Task: estimate the r²SCAN result for AlSiP (space group Pmn21).
Answer: r2SCAN electronic dielectric constant 8.92